crystal; space group; method; remark; compression modulus [GPa]
hexagonal Al3 Cu2 Y1; P6/mmm; AM05; -; 107
ZnSiN2; I-42d; LDA; -; 222
orthorhombic Be1 Se2 Te2 Zn3; Pmm2; GGA-PBEsol; -; 60
cubic Ni1 Pd3 Si8; Pm-3m; PET-OMAD-S (machine-learned potential); -; 134
tetragonal Ag2 Pb1 S4 Sr1; I-42m; PET-OMat-S (machine-learned potential); -; 44
tetragonal C2 Si1 Ti1; P-4m2; GGA-PBEsol; -; 193
MgPb2SnTe2S2; P2/m; GGA-PBEsol; -; 52
monoclinic Ag1 In1 Se3 Zn1; Cm; GGA-PBEsol; -; 57
tetragonal Sr₂AlNbO₆ (strontium aluminum niobate); I4/m; GGA-PBEsol; -; 179
monoclinic In4 N2 P1 Sb1; Cm; GGA-PBEsol; -; 71
tetragonal Al2 Ba1 Ni1 Zn1; I4mm; GGA-PBEsol; -; 56
tetragonal Co1 Cu1 In2; P4/mmm; GGA-PBEsol; not the ground state; 122
rhombohedral Au3 Ge1 Mg3; R-3m; GGA-PBEsol; -; 80
TaV2N3; R32; GGA-PBEsol; -; 355
monoclinic B4 Hf1 Zr3; Cm; GGA-PBEsol; -; 182
Sr4S3Se; Pm-3m; GGA-PBEsol; -; 51
PbAg2Se2; I4/mmm; GGA-PBEsol; -; 68
tetragonal Ag1 Er2 Pd1; P4/mmm; MACE-MPA-0 (machine-learned potential); -; 73
hexagonal La1 Pt1 Zn1; P-6m2; GGA-PBEsol; -; 92
rhombohedral In2 S1 Se1; R3m; PET-MAD-S 1.6+D3(BJ) (machine-learned potential); -; 31
tetragonal Ir1 Ni2 Ru1 Si8; P4/mmm; HSE; -; 178
tetragonal Cd1 Mg2 S3; I-4m2; PET-OMAD-S (machine-learned potential); -; 57
monoclinic Cd1 Cu1 In1 S3; Cm; SevenNet-l3i5 (machine-learned potential); -; 58
Cs2SrFeO6; Fm-3m; GGA-PBEsol; "not the ground state; doubtful"; 65